InSbS3 (C2/m) by rVV10 (remark: doubtful) => hole mass (harmonic mean over directions) 0.832 m_e
MgLu2SnO6 (R-3, No. 148) by LDA (remark: doubtful) => hole mass (harmonic mean over directions) 1.849 m_e
ZnTiF6 (Fm-3m, No. 225) by PBEsol (remark: doubtful) => hole mass (harmonic mean over directions) 1.192 m_e
BaPBiO6 (P312, No. 149) by r²SCAN (remark: doubtful) => hole mass (harmonic mean over directions) 5.013 m_e
CsNO3 (R32, No. 155) by r²SCAN (remark: doubtful) => hole mass (harmonic mean over directions) 5.357 m_e
ordered AlP0.25As0.75 (I-42m, No. 121) by LDA => hole mass (harmonic mean over directions) 0.258 m_e, shear modulus (Hill average) 42.71 GPa, Young's modulus (Hill average) 108.6 GPa, elastic constant C11 117.6 GPa, elastic constant C12 59.83 GPa
Cs3RbAu2HCl (Pm, No. 6) by HISS => hole mass (harmonic mean over directions) 0.854 m_e, shear modulus (Hill average) 5.10 GPa, Young's modulus (Hill average) 13.08 GPa, highest zone-centre vibration of the computed cell 463.6 cm⁻¹, energy of mixing from Cs4Au2HCl and Rb4Au2HCl in the P2/m structure 4.610 meV/atom, Poisson's ratio (Hill average) 0.282
ZrHf2S2Se4 (P-3m1, No. 164) by rVV10 => hole mass (harmonic mean over directions) 0.264 m_e, shear modulus (Hill average) 23.41 GPa, Young's modulus (Hill average) 57.99 GPa, elastic constant C11 118.2 GPa, elastic constant C12 25.10 GPa
ordered BaYAgS2Te0.5Se0.5 (Amm2, No. 38) by r²SCAN (remark: doubtful) => hole mass (harmonic mean over directions) 0.671 m_e
CsNO2 (Amm2, No. 38) by HSEsol (remark: doubtful) => hole mass (harmonic mean over directions) 2.463 m_e
Sc2BiSbO8 (Cmmm) by PBEsol => hole mass (harmonic mean over directions) 1.641 m_e, shear modulus (Hill average) 81.91 GPa, Young's modulus (Hill average) 212.1 GPa, Poisson's ratio (Hill average) 0.295, longitudinal speed of sound in a polycrystal 6.777 km/s, transverse speed of sound in a polycrystal 3.657 km/s
K2PbSSe (P21/m) by r²SCAN => hole mass (harmonic mean over directions) 0.889 m_e
Al6PAs3Sb2 (P3m1) by GAM => hole mass (harmonic mean over directions) 0.253 m_e
ordered BaMg2Se2.5S0.5 (C2, No. 5) by rMS-RPBEl => hole mass (harmonic mean over directions) 0.459 m_e, energy of mixing from BaMg2S3 and BaMg2Se3 in the Immm structure 0.846 meV/atom
ordered Ge0.2Si0.8C (Imm2, No. 44) by LDA (remark: doubtful) => hole mass (harmonic mean over directions) 0.544 m_e
Sr2ScTaO6 (I4/m, No. 87) by TASK (remark: doubtful) => hole mass (harmonic mean over directions) 2.067 m_e
HgP2 (Pna2_1, No. 33) by PBEsol => hole mass (harmonic mean over directions) 0.421 m_e, shear modulus (Hill average) 32.32 GPa, Young's modulus (Hill average) 83.24 GPa, Poisson's ratio (Hill average) 0.288, longitudinal speed of sound in a polycrystal 4.112 km/s
Rb4H4TeSSe2 (Cm, No. 8) by r²SCAN => hole mass (harmonic mean over directions) 0.998 m_e
Ca2OPo (P4/nmm, No. 129) by r²SCAN (remark: doubtful) => hole mass (harmonic mean over directions) 0.642 m_e
HgInAlTe4 (I-4, No. 82) by SCAN => hole mass (harmonic mean over directions) 0.208 m_e
Rb2Ca2PAs (P4mm) by r²SCAN => hole mass (harmonic mean over directions) 1.279 m_e
LaBiScAlO6 (R3, No. 146) by r²SCAN => hole mass (harmonic mean over directions) 2.381 m_e
CsLi2Sb (Pmmn, No. 59) by r²SCAN (remark: doubtful) => hole mass (harmonic mean over directions) 0.401 m_e
Ba2LaTaSe6 (R-3, No. 148) by PBEsol => hole mass (harmonic mean over directions) 0.322 m_e, elastic constant C11 87.83 GPa, elastic constant C12 51.83 GPa, elastic constant C13 33.38 GPa, elastic constant C33 58.57 GPa
LuSc3C2F4 (Cm, No. 8) by HSE06+D3(BJ) (remark: doubtful) => hole mass (harmonic mean over directions) 0.956 m_e
Ca2OsO6 (P-3, No. 147) by HSE06 (remark: doubtful) => hole mass (harmonic mean over directions) 0.825 m_e
Cs2SrZn2SeS3 (Cm, No. 8) by r²SCAN (remark: doubtful) => hole mass (harmonic mean over directions) 0.871 m_e
Ag2ZnGeS3Te (Cm) by HSE06 (remark: doubtful) => hole mass (harmonic mean over directions) 0.729 m_e
Ca2PbI6 (C2/m, No. 12) by revTPSS => hole mass (harmonic mean over directions) 1.046 m_e
Ba2AlAsO6 (Fm-3m, No. 225) by LDA (remark: doubtful: the gap is so narrow that the bands may be inverted) => hole mass (harmonic mean over directions) 0.926 m_e
ordered Ga0.25Al0.75P0.75Sb0.25 (Amm2, No. 38) by LAK => hole mass (harmonic mean over directions) 0.282 m_e
ordered Mg0.5Zn0.5SnP1.5Sb0.5 (P1, No. 1) by r²SCAN => hole mass (harmonic mean over directions) 0.184 m_e, highest zone-centre vibration of the computed cell 363.5 cm⁻¹, energy of mixing from Zn2Sn2P3Sb and Mg2Sn2P3Sb in the C2 structure 7.951 meV/atom